Within EAM (force field), the (110) surface of Ag7Cu3 (space group P4mm) (6.0 Å film) is found to have a surface energy of 1.10 J/m².
Within r2SCAN, a substitutional iodine impurity at the bromine site in AuSe6Br2 (space group P-1, #2) (substitution level 1/6) (remark: doubtful: the average over energy may be far from the value at the Fermi level itself, and can even change the other way) is found to have a density of states within about 0.4 eV of the Fermi level of 0.288 states/eV per atom.
IrGaS (space group Pmn21) was studied in r2SCAN, where its theoretical widest gap near the Fermi level equals 0.842 eV and its theoretical gap between filled and empty levels equals 0.842 eV.
Within LDA, a substitutional mercury impurity at the aluminum site in SnAlMg4 (space group P4/mmm, #123) (substitution level 1/4) (remark: doubtful: it includes the strain energy of another functional's geometry) is found to have a substitution energy of -1.11 eV.